First-principles data

monoclinic CsNa2SbSeS3 (Cm, No. 8); PET-OMat-S (machine-learned potential); bulk elastic modulus 17 GPa
tetragonal Ba4SrTe5 (I4/mmm, No. 139); PBEsol; bulk elastic modulus 33 GPa
tetragonal LiGaS2 (lithium gallium disulfide) (P-4m2, No. 115); PET-MAD-S 1.6+D3(BJ) (machine-learned potential); bulk elastic modulus 52 GPa
hexagonal Ti2Zn (P-62m, No. 189); PET-OMat-S (machine-learned potential) (remark: doubtful: the cell is unstable against strain in DFT); bulk elastic modulus 98 GPa
tetragonal HfPt2Cu (P4/mmm, No. 123); PBEsol; bulk elastic modulus 218 GPa
VNb2 (I4/mmm); PBEsol; bulk elastic modulus 183 GPa
rhombohedral Y3AlAs4 (R3m, No. 160); SevenNet-0 (machine-learned potential); bulk elastic modulus 52 GPa
YSc4InN6 (P3m1); PBEsol; bulk elastic modulus 199 GPa
hexagonal Zr4Al5B3 (P-6m2, No. 187); PBEsol; bulk elastic modulus 140 GPa
trigonal Zr2PtS6 (P-3m1, No. 164); rVV10; bulk elastic modulus 43 GPa
monoclinic YCuIn (C2/m, No. 12); MACE-MPA-0 (machine-learned potential); bulk elastic modulus 66 GPa
Pb2ZnSn3Se6 (C2/m); MACE-MPA-0 (machine-learned potential); bulk elastic modulus 33 GPa
monoclinic TaV2N (C2/m, No. 12); MACE-MPA-0 (machine-learned potential); bulk elastic modulus 184 GPa
cubic Hf3TiCN3 (Pm-3m, No. 221); PET-OMAD-S (machine-learned potential); bulk elastic modulus 247 GPa
monoclinic Sr4GeSeI2 (P2/m, No. 10); PET-OMat-S (machine-learned potential); bulk elastic modulus 22 GPa
tetragonal Ti4WCo3 (P4/mmm, No. 123); SevenNet-l3i5 (machine-learned potential); bulk elastic modulus 165 GPa
tetragonal W2Al (I4/mmm, No. 139); MACE-MPA-0 (machine-learned potential); bulk elastic modulus 246 GPa
tetragonal Zr5Co (P4/mmm, No. 123); PET-OMat-S (machine-learned potential); bulk elastic modulus 95 GPa
tetragonal SrIr2Si2 (I4/mmm, No. 139); HSE06; bulk elastic modulus 123 GPa
rhombohedral Al6GaN3As4 (R3m, No. 160); SevenNet-l3i5 (machine-learned potential); bulk elastic modulus 82 GPa
monoclinic Cs2RbTlPd2S4 (Cm, No. 8); MACE-MPA-0 (machine-learned potential); bulk elastic modulus 22 GPa
Ni5InTe (P4/mmm); PBEsol; bulk elastic modulus 159 GPa
cubic RbRaF6 (Pm-3, No. 200); PBEsol; bulk elastic modulus 29 GPa
monoclinic TaW2Mo (Pm, No. 6); PET-OMAD-S (machine-learned potential); bulk elastic modulus 257 GPa
trigonal Rb2LiAlF6 (P-3m1, No. 164); PBEsol; bulk elastic modulus 25 GPa
orthorhombic La2TaNb3Ru4 (C222, No. 21); PET-OMat-S (machine-learned potential); bulk elastic modulus 127 GPa
tetragonal Ag2AuIn (P4/mmm, No. 123); PBEsol; bulk elastic modulus 115 GPa
monoclinic NaLi3Cu4S4 (C2/m, No. 12); PET-OMat-S+D3(BJ) (machine-learned potential) (remark: doubtful: it relaxed to a cell whose proportions differ from the given one's by over 8%); bulk elastic modulus 65 GPa
tetragonal Ti2Pt2AlSb (I-42d, No. 122); PET-OMat-S (machine-learned potential); bulk elastic modulus 137 GPa
monoclinic K2AcLaTe4 (P2/m, No. 10); MACE-MPA-0 (machine-learned potential); bulk elastic modulus 26 GPa
tetragonal ScTa3Ag4 (I4mm, No. 107); HSE06; bulk elastic modulus 133 GPa
cubic MgHfF6 (Fm-3m, No. 225); LDA; bulk elastic modulus 93 GPa